Calculated properties

- molybdenite (molybdenum(IV) sulfide) (space group No. 194), F–H complex (F_{S}–H_{i}), 2H polytype, at the measured lattice, charge 0, atom: Mo with 1 H at 1.64 Å and 5 S at 2.38 to 2.39 Å, 1.6 Å from the defect: r2SCAN ΔSCF (remark: such values missed their lab check, which had only other elements) Mo 3d core-level binding energy shift from the defect-free crystal -0.51 eV, initial-state contribution to the Mo 3d core-level shift relative to the perfect crystal -0.59 eV, ΔE_B(Mo 3d) due to final-state effects (vs. the pristine host) 0.08 eV